bare TiN(100) versus amorphous SiO2 with 4.1 OH per nm², initial uptake of RuO4 after the inhibitor trimethoxy(phenyl)silane (100 Pa; a full layer wherever it stays), precursor at 10 Pa | transition-state theory on r²SCAN+rVV10 (no better than guessing on published processes) (remark: this method missed its lab check on sticking probabilities; first steps on ideal surfaces, not a film's selectivity; one patch of a glass that a learned potential made; the limits are for a further step that takes 1 s or no time; the slab has a lower form; this approach missed its lab check on selectivity; uptake on TiN(100) may be too high) | lower limit of log10 of the uptake rate on TiN(100) over that on SiO2 (150 °C) 11.3 | lower limit of log10 of the uptake rate on TiN(100) over that on SiO2 (250 °C) 10.0 | lower limit of log10 of the uptake rate on TiN(100) over that on SiO2 (350 °C) 9.1 | upper limit of log10 of the uptake rate on TiN(100) over that on SiO2 (150 °C) 23.4 | upper limit of log10 of the uptake rate on TiN(100) over that on SiO2 (250 °C) 22.0 | upper limit of log10 of the uptake rate on TiN(100) over that on SiO2 (350 °C) 21.1